crystal, symmetry, theory, real part of the dielectric function at 633 nm, ε″(633 nm)
YNb₂Ir₂, "I4/mmm, tetragonal", DFT (r2SCAN), 7.7, 18